Simulation summary

compound; symmetry; theory; result
LaRuIrGe₂; I4̄m2; r²SCAN; "ε_2^inter(3 eV) 11; ε_2^inter(5 eV) 10"
FePtO₄; I4₁md; r2SCAN+U; "ε_2^inter(0.5 eV) 20; ε_2^inter(0.75 eV) 16; ε_2^inter(1 eV) 8.1; ε_2^inter(1.25 eV) 6.0; ε_2^inter(1.5 eV) 5.1; ε_2^inter(2 eV) 2.6"
MnCo₅; P6̄2m; r²SCAN; "ε_2^inter(0.5 eV) 53; ε_2^inter(0.75 eV) 41; ε_2^inter(1 eV) 35; ε_2^inter(1.25 eV) 33; ε_2^inter(1.5 eV) 31; ε_2^inter(2 eV) 28"
ZrTi₂Rh; Immm; r²SCAN; "ε_2^inter(3 eV) 13; ε_2^inter(5 eV) 12"
Ca₂PdAuN; P4/mmm; r²SCAN; "ε_2^inter(0.5 eV) 34; ε_2^inter(0.75 eV) 17; ε_2^inter(1 eV) 8.7; ε_2^inter(1.25 eV) 7.7; ε_2^inter(1.5 eV) 8.2; ε_2^inter(2 eV) 17"
BaMg₂Zn₉; R3̄m; r²SCAN; "ε_2^inter(0.5 eV) 101; ε_2^inter(0.75 eV) 77; ε_2^inter(1 eV) 66; ε_2^inter(1.25 eV) 53; ε_2^inter(1.5 eV) 42; ε_2^inter(2 eV) 38"
Pt₉Cu₂Au; P4/mmm; r²SCAN; "ε_2^inter(3 eV) 9.6; ε_2^inter(5 eV) 4.5"
Er₂Au₂Sn; P4₂/mnm; r²SCAN; "ε_2^inter(0.5 eV) 65; ε_2^inter(0.75 eV) 53; ε_2^inter(1 eV) 47; ε_2^inter(1.25 eV) 34; ε_2^inter(1.5 eV) 28; ε_2^inter(2 eV) 24"
Ba₂CaAu₃Sn₄; P4̄m2; r²SCAN; "ε_2^inter(3 eV) 11; ε_2^inter(5 eV) 5.2"
Sr₂RhIrGe₂; Ibam; r2SCAN+rVV10; "ε_2^inter(0.5 eV) 14; ε_2^inter(0.75 eV) 19; ε_2^inter(1 eV) 21; ε_2^inter(1.25 eV) 13; ε_2^inter(1.5 eV) 12; ε_2^inter(2 eV) 15"
Hf₂BSb; P6₃/mmc; r²SCAN; "ε_2^inter(0.5 eV) 17; ε_2^inter(0.75 eV) 27; ε_2^inter(1 eV) 28; ε_2^inter(1.25 eV) 27; ε_2^inter(1.5 eV) 27; ε_2^inter(2 eV) 19"
AgIn₅Te₈; F4̄3m; r2SCAN+rVV10; "ε_2^inter(3 eV) 14; ε_2^inter(5 eV) 12"